Simulation summary

Ag5Cl2F3 (space group C2/m)
functional: HSE
calculated band gap: 1.71 eV

orthorhombic Ag2FrBr3 (space group No. 63)
functional: HSE
calculated band gap: 3.17 eV

triclinic PtNi (space group No. 2)
functional: HSE
calculated band gap: 0.00 eV
observed: Pt0.5Ni0.5 (alloy, disordered fcc, Fm-3m): band gap 0 eV (a metal, no gap)

TlCuThTe3 (space group Cmcm)
functional: r²SCAN+rVV10
calculated band gap: 1.36 eV

triclinic Fe2Ti13 (space group No. 2)
functional: r²SCAN
calculated band gap: 0.00 eV

monoclinic W2CuYbO8 (space group No. 13)
functional: HSE
calculated band gap: 1.20 eV

orthorhombic ThLiCsSe3 (space group No. 63)
functional: HSE
calculated band gap: 3.17 eV

LiBaHgF6 (space group P312)
functional: r²SCAN
calculated band gap: 0.00 eV